## CO2 adsorbed on Al/Co-terminated CoAl(110) precovered with 6.6 CO per nm², 0.91 nm² cell
rev-vdW-DF2 results
remark: the layer rearranges into a higher form than its reference, and a lower one may exist
nearest-neighbour O_ads–Al_surf distance: 1.91 angstrom
nearest-neighbour C_ads–Co_surf distance: 1.90 angstrom
nearest-neighbour C_ads–Al_surf distance: 2.37 angstrom
d_O–C of the adsorbed species: 1.32 angstrom

## isolated Al adatom on Nb(100)
transition-state theory on PBEsol with r²SCAN+rVV10's prefactor results
remark: the same calculation in r2SCAN+rVV10 missed its lab check on barriers; the prefactor is assumed, and may be tenfold off
exchange rate per path with a surface atom at 25 °C: 1.1e-09 s⁻¹
exchange rate per path with a surface atom at 100 °C: 2.6e-05 s⁻¹
exchange rate per path with a surface atom at 250 °C: 2.6 s⁻¹
exchange rate per path with a surface atom at 400 °C: 1500 s⁻¹

## reaction [CH3][N]1[SiH2]2[N]([CH3])[C]12[CH3]* → cyclo[C(CH3)(NCH3)N(CH3)SiH2]* on Ni/Si-terminated NiSi(010) (axes b < a < c)
rev-vdW-DF2 results
remark: this method missed its lab check; a bond is so stretched that an adsorbate may be little more than its pieces; further bonds break past the saddle; the top lies below the separated reactants or products
intrinsic activation energy of the surface step, from the adsorbed reactant: 0.26 eV

## dissociation of adsorbed N2H4 into 2 adsorbed NH2 on Mo(321) at a Cl precoverage of 7.2 nm⁻², supercell area of 1.11 nm²
harmonic transition-state theory on RPBE//rev-vdW-DF2 results
log10 k_f(200 °C) in s⁻¹: 6.8
log10 k_f(300 °C) in s⁻¹: 8.0
log10 k_f(400 °C) in s⁻¹: 8.8
300 °C reverse rate constant per site at unit coverages, log10(k/s⁻¹): -15.4

## (Si, Ce):Hf0.5Zr0.5O2, antipolar orthorhombic Pbca, Si/(all cations) = 6.25%, Ce/(all cations) = 6.25%, 0 GPa, Hf14Zr14Si2Ce2O64 quasirandom supercell, single configuration
r²SCAN+rVV10 results
effective coordination number of silicon: 4.3
mean bond distance of Si to its bonded neighbours: 1.720 angstrom
effective coordination number of hafnium: 6.7
mean bond distance of Hf to its bonded neighbours: 2.132 angstrom
effective coordination number of zirconium: 6.7
mean bond distance of Zr to its bonded neighbours: 2.145 angstrom

## LaAlO3 (amorphous), reaction La-O + H2 → La-H + H-O of one molecule with one La-O bond, avg. over 3 typical bond sites
rev-vdW-DF2 on r²SCAN+rVV10 geometries results
remark: the same calculation in r2SCAN+rVV10 missed its lab check on reaction energies; a learned potential made the glass; the search is unsure in glasses with a metal; at some sites the attacked bond doesn't fully break; at some sites it includes a lasting rearrangement of the glass
reaction energy relative to the gas-phase molecule and the pristine glass (negative = exothermic): 1.53 eV

## indium gallium zinc oxide (InGaZnO4) in P2/m, W on the In site (W_In), Ga and Zn ordered in rows, charge +1, spin 1, on the In site with 6 O at a mean 2.19 Å, about C2h symmetry, nucleus: W with 6 O at 2.02 to 2.13 Å, part of the defect and with the most spin
r²SCAN on HSE06 geometries results
remark: sensitive to the k-mesh
spin density integrated over the atom's Voronoi cell: 1.490 electrons

## the reaction SiH2I2* → SiHI2* + H* on Si-terminated tetragonal MoSi2(112) precovered with 2.4 (CH3)3CN per nm², 1.65 nm² cell
r²SCAN+rVV10//rev-vdW-DF2 results
remark: not checked against measurements
reaction energy with each species adsorbed separately: -1.26 eV

## rutile TiO2, Mn on the Ti site (Mn_Ti), charge -2, spin 5/2, about D2h symmetry, nucleus: Ti with 6 O at 1.87 to 1.99 Å, 3.56 Å from the atom with the most spin, mean of 4 alike
PBEsol on HSE06 geometries results
remark: hardly checked against measurements for such a metal
isotropic hyperfine parameter a for ⁴⁷Ti: 0.42 MHz
A_dip(⁴⁷Ti) (A∥ = A_iso + 2A_dip): -0.18 MHz

## gallium zinc oxide (amorphous, 2 Ga per 1 Zn), O atom (bonded to 2 Ga and 1 Zn at 1.79 to 1.94 Å), melt-quench model no. 8, without defects
LAK on r²SCAN geometries results
remark: such values missed their lab check; a learned potential made the glass
nuclear quadrupole coupling constant C_Q of ¹⁷O: 4.68 MHz

## beta-Si3N4 (10-10) (clean surface), reacted WF6 (split into F4W (on N) and 2 × F (on Si)), at a coverage of 0.76/nm²
r²SCAN on r²SCAN+rVV10 geometries results
remark: other products may be lower
adsorbate-induced vacuum level shift relative to the adsorbate-free surface: 0.42 eV

## interstitial-type O defect near the boundary of non-crystalline HfO2 on non-crystalline SiO2, 5.3 Å inside a-HfO2 from interface 1, coordinated by 2 O (q = +2) or 3 Hf (q = -2)
HSE06 results
remark: one site in one model; the defect moves or rebonds away from this site; not converged with the cell's size; this method missed its lab check
thermodynamic transition level ε(+2/0) relative to the valence band maximum of amorphous HfO2: 1.19 eV
depth of the (+2/0) defect level below the conduction band edge of amorphous HfO2: 4.36 eV
thermodynamic transition level ε(+2/0) relative to the valence band maximum of amorphous SiO2: 1.94 eV
depth of the (+2/0) defect level below the conduction band edge of amorphous SiO2: 5.53 eV
thermodynamic transition level ε(0/-2) relative to the valence band maximum of amorphous HfO2: 1.80 eV
depth of the (0/-2) defect level below the conduction band edge of amorphous HfO2: 3.76 eV

## single Si atom on free-standing monolayer hexagonal BN with a one-ring nanopore of six missing atoms, rimmed by 6 atoms each with one H
RPBE-D3(0) on r²SCAN+rVV10 geometries results
remark: barely checked against measurements; a lower state that displaces an atom of the sheet isn't counted
E_b (most stable site, vs. free atom, positive when bound): 1.03 eV
deepest-site energy referenced to an adatom on the defect-free sheet: -0.37 eV

## amorphous Si2N2O slab with 1.7 NH2/nm², 3.4 OH/nm² and 3.4 NH/nm² on its surface, O atom (in O2; bonded to O; accepting an H bond from N) of reacted O3 (split into O2 (on Si) and H2NO (with NH2 from the slab, with no bond to the surface)), at a coverage of 0.85/nm²
r²SCAN on r²SCAN+rVV10 geometries results
remark: one small patch, and a learned potential made the glass; the surface is metastable, as it has a lower form; other products may be lower
ground-state Bader charge of O: -0.28 e

## amorphous Al2O3 on amorphous In3GaZn2O8, O atom (bonded to 1 H at 0.98 Å, 1 Zn at 1.97 Å, 1 Ga at 1.98 Å and 1 In at 2.45 Å; bonded to the added H; 1.6 Å into the amorphous In3GaZn2O8 from the interface) at an In vacancy with added 2 H (charge +1; 1.5 Å into the amorphous In3GaZn2O8 from the interface) in a stack
HSE06 ΔSCF results
remark: atoms' shifts narrowly missed their lab check; one small model of the interface; includes a wider rearrangement of the stack
ΔBE(O 1s) vs. the interior mean of defect-free amorphous In3GaZn2O8: 1.85 eV

## hydroxylated α-cristobalite SiO2(101) (single silanols, 4.9 OH/nm²), band of the Hf-O stretch of O bonded to Hf and Zn (mixed with the Zn-O stretch of O bonded to Hf and Zn; Si-O stretch of OH bonded to Si; one mode per cell) at the reacting site after the step Zn-O-H* + HfCl4 → Zn-O-HfCl3* + HCl (earlier: ZnMe2 binds at O-H and loses Me as CH4, then H2O replaces the grafted group's Me with OH, releasing CH4), 1.6 nm² surface cell
r²SCAN+rVV10 results
remark: the product may have lower forms
⟨d⟩ of the stretching bonds: 1.846 angstrom
Cartesian interatomic force constant along the bond: 32.7 eV/Å²
assigned motion's contribution to the vibrational band: 41 %

## single Co adatom on the Al(111) surface alloy with 25 at.% Mo in the outermost layer
transition-state theory on RPBE with PBEsol's prefactor results
remark: not checked against measurements; the adatom is metastable, as it's lower once it enters or rearranges the surface; the adatom is partly embedded, or the surface buckles under it; functionals disagree on its spin; the added element's arrangement is assumed; the prefactor is assumed, and may be tenfold off
exchange rate per path with a surface atom at 25 °C: 2.3e+08 s⁻¹
exchange rate per path with a surface atom at 100 °C: 1.8e+09 s⁻¹
exchange rate per path with a surface atom at 250 °C: 1.8e+10 s⁻¹
exchange rate per path with a surface atom at 400 °C: 6.7e+10 s⁻¹

## (10-10)-cut slab of B4 (wurtzite, P63mc) AlN with 6 cationic layers and vacuum on both sides, 3×2 cell, bare, 1 Y_Al per 92 Å² cell, dopants in the second cation layer
r²SCAN on r²SCAN+rVV10 geometries results
remark: not checked against measurements
solution energy (taking up rock-salt YN and giving off wurtzite AlN): 1.771 eV per Y
doping-induced shift of the dopant-side vacuum level relative to the far-side vacuum level: -0.25 eV

## 4H-SiC in P63mc, vacancy-O pair (Va_Si–O_i), at the k site of the Si sublattice, magnetization 1 μB (charge state -1) and 0 μB (charge state -2), metastable geometry in charge state -1
DD-r²SCAN results
remark: the same atoms are lower as another defect; such values missed their lab check
lattice relaxation energy in charge state -1, starting from the relaxed structure of charge state -2: 0.42 eV
electron–phonon coupling strength (Huang–Rhys factor) in charge state -1, from the geometry of charge state -2: 5.6
effective mode energy in charge state -1, one-dimensional -1/-2 configuration coordinate: 68 meV
lattice relaxation energy in charge state -2, starting from the relaxed structure of charge state -1: 0.41 eV
electron–phonon coupling strength (Huang–Rhys factor) in charge state -2, from the geometry of charge state -1: 5.4
effective mode energy in charge state -2, one-dimensional -1/-2 configuration coordinate: 68 meV

## atomic Al adsorbed on Al-terminated θ-CuAl2(001) precovered with 8.2 F per nm², supercell area of 1.83 nm²
optB88-vdW//rev-vdW-DF2 results
remark: the same calculation in rev-vdW-DF2 missed its lab check on clean surfaces; the surface itself rearranges; may include a further rebuilding of the surface
formation energy with solid elemental Al as reference: 0.45 eV

## amorphous In-Zn oxide (In:Zn = 2:1), O atom (bonded to 1 In and 2 Zn; 3.69 Å from the defect) at an O vacancy (charge +2; the missing O was bonded to 3 In; nearest metals In at 2.3 Å, In at 2.7 Å, In at 2.8 Å, Zn at 2.9 Å and Zn at 3.0 Å)
r²SCAN results
remark: not checked against measurements; a learned potential made the glass; includes a lasting rearrangement of the glass; without the cell's charged background, about 0.2 eV higher per unit of positive charge; with the core hole its sign may differ
initial-state O 1s core-level shift (CLS) from the mean O binding energy in the defect-free film: 0.03 eV
initial-state contribution to the O 1s binding energy shift, referenced to the same atom with no defect present: 0.28 eV

## gas-phase oxidative addition of CH3OH to NiCl2 to form NiH(CH3O)Cl2
r²SCAN-D4//ωB97X-D3(BJ) results
remark: the same calculation in ωB97M-V missed its lab check on transition metals' reaction enthalpies; a species has a lower, rearranged form; a species is a high-lying triplet, not what would really form
enthalpy change from reactants to products at 298 K: 159.3 kJ/mol

## extra oxygen atom in an interstitial position near the boundary between HfO2 (amorphous) and MoS2 (monolayer), 0.1 Å into the monolayer MoS2 from interface 2, bonded to 3 Hf at charge +2, bonded to 3 Hf at charge -2
HISS results
remark: one site in one model; shallow levels aren't counted; includes a wider rearrangement of the stack; the defect moves or rebonds away from this site; a charge that is stable in HSE06 wasn't tried in r2SCAN; its depth differs with its charge
charge state of lowest formation energy for E_F at the MoS2 monolayer VBM: 2 e
stable defect charge at E_C − E_F = 0 in 1L MoS2: -2 e

## post-reactive complex for InH2F + BH3 → InH3 + BH2F (ligand exchange, gas phase), singlet state
PW6B95-D3(BJ)//ωB97X-D3(BJ) results
remark: not checked against measurements
enthalpy relative to the separated reactants at 298 K: -134.0 kJ/mol

## clean Si0.75Ge0.25(001)-2×1, strained to the lattice of Si (−1.0%), reaction Se (adatom) + Si (top layer) → Se (top layer) + Si (adatom) (an adatom's exchange into the top layer), 2.36 nm² cell
transition-state theory on rev-vdW-DF2//r²SCAN+rVV10 results
remark: not checked against measurements; a bare dimer is flat rather than buckled in some state; one random arrangement of the alloy; this method's largest rise lies between other states
log k (base 10, s⁻¹), 400 °C: 2.8
log k (base 10, s⁻¹), 600 °C: 5.1
log k (base 10, s⁻¹), 800 °C: 6.6
log k (base 10, s⁻¹), 1000 °C: 7.6

## a-In–Ga–Zn–O with cation ratio In:Ga:Zn = 2:3:1, O atom (bonded to 3 Ga; 2.73 Å from the defect) at an O vacancy (charge 0; the missing O was bonded to 2 Ga and 1 Zn; nearest metals Ga at 1.6 Å, Ga at 1.7 Å, Zn at 2.7 Å, Ga at 3.4 Å and Zn at 3.5 Å)
r²SCAN results
remark: such values missed their lab check; a learned potential made the glass
nuclear quadrupole coupling constant C_Q of ¹⁷O: 5.46 MHz
quadrupole asymmetry parameter η: 0.44

## Nb2O5 (amorphous), reaction Nb-O + NH3 → Nb-NH2 + H-O of one molecule with one Nb-O bond, local geometry of one bond selected for a low transition state: length 3.39 Å, Nb–O–Nb angles involving it 113° and 134°, 5 O nearest neighbours at the attacked Nb, 2 Nb at the leaving O
PBE0-D3(BJ) on r²SCAN+rVV10 geometries results
remark: barely checked against measurements; a learned potential made the glass; other bonds change too; probably about 0.2 eV too low, to judge by coupled cluster on molecules; the search is unsure in glasses with a metal; includes the molecule's move from another atom, where it may react more easily; the attacked bond doesn't fully break
ΔE‡ relative to the molecule's lowest minimum beside the bond: 0.99 eV

## Al(CH3)2Cl* + CuI* → Al(CH3)2ClI* + Cu* on Al/Cu-terminated η2-CuAl(001) (b < c < a setting)
harmonic transition-state theory on rev-vdW-DF2 results
remark: this method missed its lab check on barriers; no saddle was found on the path; further bonds break past the saddle
log10 of the forward rate coefficient in s⁻¹ per surface site at 200 °C, for unit coverages of the reactants: 3.7
log10 of the forward rate coefficient in s⁻¹ per surface site at 300 °C, for unit coverages of the reactants: 5.6
log10 of the forward rate coefficient in s⁻¹ per surface site at 400 °C, for unit coverages of the reactants: 7.0
300 °C reverse rate constant per site at unit coverages, log10(k/s⁻¹): 11.0

## gallium arsenide (GaAs) in F-43m, P_As substitutional defect at a 90° Shockley partial with Ga core, Burgers vector 1/6⟨112⟩, line along ⟨110⟩, glide plane (111), core structure: glide set, with the double-period reconstruction, one defect per 16.0 Å of line
r²SCAN results
d_NN(P), bulk, q = 0: 2.39 angstrom
Löwdin charge of P in the bulk, charge state 0: -0.07 e
ΔV_rel (bulk, q = 0): -5.4 Å3

## gas-phase oxidative addition Rh(EtCp)(CO) + CH4 → RhH(EtCp)(CH3)(CO)
ωB97X-D3(BJ) results
Hirshfeld charge of the rhodium atom in the product: 0.32 e

## bare, unpassivated (001) surface of the monoclinic polymorph of HfO2, surface O atom (bonded to Hf, and to Cl of the adsorbate; 0.6 Å above the adsorbate-free surface's top heavy atom) beside reacted ClF3 (split into ClF (on O) and 2 × F (on Hf)), at a coverage of 0.95/nm²
r²SCAN+rVV10 results
remark: the surface is metastable, as it has a lower form; other products may be lower
O–Hf bond length: 2.15 angstrom
surface–adsorbate O–Cl bond length: 1.55 angstrom

## bond scission of adsorbed CH3N(C)CH2CH(CH3)O that gives CH3N(C)CH2C(CH3)O* and H* on nickel (111)
harmonic transition-state theory on r²SCAN+rVV10//rev-vdW-DF2 results
remark: the same calculation in rev-vdW-DF2 missed its lab check on barriers
log10 k_f(200 °C) in s⁻¹: 2.9
log10 k_f(300 °C) in s⁻¹: 4.8
log10 k_f(400 °C) in s⁻¹: 6.2
300 °C reverse rate constant per site at unit coverages, log10(k/s⁻¹): 7.3